DFT results

r²SCAN gives rhombohedral Ge7Si2C (space group R3m, rhombohedral) (at 6 GPa) a density of states N(E) averaged over approximately EF ± 0.2 eV of 0.077 states/eV per atom.
PBEsol predicts that Zr5MnRh4 (space group P4/mmm) (remark: doubtful) has a density of states N(E) averaged over approximately EF ± 0.2 eV of 0.765 states/eV per atom.
mBEEF gives cubic Au7Al (space group Fm-3m, cubic) a density of states N(E) averaged over approximately EF ± 0.2 eV of 0.285 states/eV per atom.
HSE06 predicts that orthorhombic In3B2NAs4 (space group Imm2, orthorhombic) has a density of states N(E) averaged over approximately EF ± 0.2 eV of 0.109 states/eV per atom.
LDA predicts that rhombohedral Fe2AsI (space group R3m, rhombohedral) (at 4.5 GPa) has a density of states N(E) averaged over approximately EF ± 0.2 eV of 1.072 states/eV per atom, a Fermi-surface average of vF of 1.521 10⁵ m/s, a spin polarisation in the vicinity of the Fermi level of 28.63 % and a maximum spin magnetic moment on a single atom of 1.845 Bohr magnetons.
r²SCAN predicts that hexagonal Hf3Zr3PtSb2 (space group P-62m, hexagonal) ((0001) biaxial strain, ε∥ = +2%, ε⊥ = 0) has a density of states N(E) averaged over approximately EF ± 0.2 eV of 0.532 states/eV per atom, a ΔE vs. the undeformed cell of 16.58 meV atom⁻¹ and a mean in-plane stress σ∥ (positive = tensile) of 5.837 GPa.
When unstrained CoPd (phase not stated) is measured, the ordered moment is 1.97 μB (for Co, neutron diffraction). LDA gives orthorhombic CoPd (space group Pmma, orthorhombic) (ε_biax = +3% in the (001) plane) a density of states N(E) averaged over approximately EF ± 0.2 eV of 1.214 states/eV per atom, a Fermi-surface average of vF of 2.476 10⁵ m/s, a spin polarisation in the vicinity of the Fermi level of -77.12 %, a maximum spin magnetic moment on a single atom of 1.853 Bohr magnetons, a ΔE vs. the undeformed cell of 26.00 meV atom⁻¹ and a mean in-plane stress σ∥ (positive = tensile) of 10.33 GPa.
vdW-DF3-opt1 gives trigonal Ta5Nb (space group P-3m1, trigonal) (uniaxial strain ∥ [0001]: +1.5%, transverse dimensions constant) a density of states N(E) averaged over approximately EF ± 0.2 eV of 1.350 states/eV per atom.